Crystal, Symmetry, System, Theory, Remark, Result
bcc Mo(110) / D513 Cu2Al3(11-20) junction, -, "lower crystal first, 11:2 ratio of surface cells, max. strain 2.3%, 9° between close-packed directions of adjacent crystals", PBEsol + Landauer transport, the same calculation in r2SCAN missed its lab check on sharp joins of pure metals; an idealized interface; a lower structure may exist, "specific resistance 2.07 fΩ m²; mean electron reflection probability for incidence from the lower Mo 75.6 %; mean electron reflection probability, upper Cu2Al3 side 50.6 %; ballistic Landauer conductance per unit area 0.3046 ×10¹⁵ S/m²"
SiC, P63mc, "Ga on Si's site at the Si core of the basal 30° Shockley partial, 4H polytype, Burgers vector 1/3⟨1-100⟩, line along ⟨11-20⟩, glide plane (0001), core structure: glide set, with its core atoms paired along the line, one defect per 12.3 Å of line", HSE06 on r2SCAN geometries, the same calculation in r2SCAN missed its lab check in Si, binding energy to the dislocation in charge state -1 (positive = attractive) 0.32 eV